[DFT-HSE06] AuCaGaMgZn (C2): volume = 21 Å³/atom